DFT results

WC predicts that orthorhombic PtSiGe (space group Pmn2$_{1}$, #31) (remark: doubtful: it includes the strain energy of another functional's geometry) has an alloy formation enthalpy from the Pnnm parent compounds PtGe$_{2}$ and PtSi$_{2}$ of -3.779 meV atom⁻¹.